corundum-type cobalt(III) oxide by r²SCAN+U shifted to the HSE06 gap => n_∞ 2.65, ε_inf 7.01, refractive index at a wavelength of 589 nm 2.81, Δn (long-wavelength limit) 0.070, birefringence at 589 nm 0.091, Abbe number V_d 13